First-principles data

Eu2Pt2In (space group C2/c) by r2SCAN -> mass per unit volume 11.28 g/cm^3, E_compound − E_competing phases -5 meV atom⁻¹, atomization energy per atom 4.63 eV per atom, electronic density of states at the Fermi level N(E_F) 0.64 per eV per atom
Tl2PtI4 (space group P21/c) by HSE06 -> calculated E_gap 1.9 eV
KBeNbO4 (space group P63) by r²SCANh -> calculated E_gap 5.9 eV
NaFe2O3 (space group P21/m) by r²SCAN+U -> formation energy -1.7 eV per atom
Ca5As2Te (space group I4/mcm) by PBE -> volume 29 Å³/atom
RbFeTe2 (space group I-4m2) by HSE06 -> formation energy -0.6 eV per atom
Mg2Au (space group Pnma) by PBE -> elastic shear modulus 23 GPa, Young modulus 60 GPa
GaAlO3 (space group R3c) by r2SCAN -> K_0 244 GPa